Simulation summary

According to PET-MAD-S 1.6 (machine-learned potential), Mg₂ZnCdS₄ [#82] has a G_VRH of 22.48 GPa, a Young's modulus (Voigt–Reuss–Hill average) of 60.28 GPa, a Γ-point frequency of the computational cell's topmost phonon branch of 361.8 1/cm, a νH of 0.341, an isotropic aggregate VP of 5.331 km/s and a shear sound speed (polycrystalline) of 2.619 km/s.

According to PET-OMat-S (machine-learned potential), AgCu₂Ti [#119] has a G_VRH of 31.46 GPa, a Young's modulus (Voigt–Reuss–Hill average) of 87.09 GPa, an elastic stiffness coefficient c11 of 139.6 GPa, an elastic stiffness coefficient c12 of 125.5 GPa, an elastic stiffness coefficient c13 of 112.9 GPa and an elastic stiffness coefficient c33 of 147.4 GPa.

At the vdW-DF2 level, Ca2AsCl [P4/mmm] shows a G_VRH of 28.63 GPa, a Young's modulus (Voigt–Reuss–Hill average) of 69.56 GPa, an elastic stiffness coefficient c11 of 71.89 GPa, an elastic stiffness coefficient c12 of 25.63 GPa and an elastic stiffness coefficient c13 of 13.17 GPa.

According to PBEsol, MgCdSSe [#25] has a G_VRH of 16.18 GPa, a Young's modulus (Voigt–Reuss–Hill average) of 44.16 GPa, a νH of 0.365, an isotropic aggregate VP of 4.327 km/s and a shear sound speed (polycrystalline) of 1.996 km/s.

At the SevenNet-0 (machine-learned potential) level, Ba₃Ca₃BiSb₂H₃ [#155] shows a G_VRH of 5.50 GPa, a Young's modulus (Voigt–Reuss–Hill average) of 15.43 GPa, a Γ-point frequency of the computational cell's topmost phonon branch of 779.0 1/cm, an energy of mixing ΔE_mix (reference states: BaCaBiH and BaCaSbH, both in space group P-6m2) of -1.699 meV atom⁻¹, a νH of 0.401 and an isotropic aggregate VP of 2.705 km/s.

At the PET-OMat-S (machine-learned potential) level, SrCaPt₂Ge₆ [#38] shows a G_VRH of 27.22 GPa, a Young's modulus (Voigt–Reuss–Hill average) of 73.10 GPa, a νH of 0.343, an isotropic aggregate VP of 3.864 km/s, a shear sound speed (polycrystalline) of 1.890 km/s and a Debye temperature (elastic) of 229.9 K.

According to MACE-MPA-0 (machine-learned potential), CaScLi₂Ga₂ [#164] has a G_VRH of 21.32 GPa, a Young's modulus (Voigt–Reuss–Hill average) of 53.36 GPa, an elastic stiffness coefficient c11 of 78.44 GPa, an elastic stiffness coefficient c12 of 25.53 GPa, an elastic stiffness coefficient c13 of 16.64 GPa and an elastic stiffness coefficient c33 of 54.49 GPa.

According to MACE-MPA-0+D3(BJ) (machine-learned potential), SrNb2O6 [C2/m] has a G_VRH of 41.52 GPa, a Young's modulus (Voigt–Reuss–Hill average) of 107.9 GPa, a Γ-point frequency of the computational cell's topmost phonon branch of 802.4 1/cm, a νH of 0.300, an isotropic aggregate VP of 5.633 km/s and a shear sound speed (polycrystalline) of 3.012 km/s.

At the MACE-MPA-0 (machine-learned potential) level, Sc₂Co₅NiB₄ [#65] shows a G_VRH of 130.4 GPa, a Young's modulus (Voigt–Reuss–Hill average) of 326.6 GPa, a Γ-point frequency of the computational cell's topmost phonon branch of 747.2 1/cm, a νH of 0.253, an isotropic aggregate VP of 7.721 km/s and a shear sound speed (polycrystalline) of 4.443 km/s.

According to PET-MAD-S 1.6+D3(BJ) (machine-learned potential), Na₂Be₂AsP [#12] has a G_VRH of 41.67 GPa, a Young's modulus (Voigt–Reuss–Hill average) of 97.60 GPa, a Γ-point frequency of the computational cell's topmost phonon branch of 653.4 1/cm, an energy of mixing ΔE_mix (reference states: NaBeP and NaBeAs, both in space group P63/mmc) of 2.736 meV atom⁻¹, a νH of 0.171 and an isotropic aggregate VP of 6.210 km/s.

At the EAM (force field) level, AlZr₂Au₃ [#123] shows a G_VRH of 18.95 GPa, a Young's modulus (Voigt–Reuss–Hill average) of 53.79 GPa, an elastic stiffness coefficient c11 of 134.2 GPa, an elastic stiffness coefficient c12 of 88.76 GPa, an elastic stiffness coefficient c13 of 108.7 GPa and an elastic stiffness coefficient c33 of 118.3 GPa.

At the PET-MAD-S 1.6+D3(BJ) (machine-learned potential) level, Na₂LiAs [#194] shows a G_VRH of 23.93 GPa, a Young's modulus (Voigt–Reuss–Hill average) of 55.79 GPa, an elastic stiffness coefficient c11 of 68.40 GPa, an elastic stiffness coefficient c12 of 12.65 GPa, an elastic stiffness coefficient c13 of 8.01 GPa and an elastic stiffness coefficient c33 of 57.82 GPa.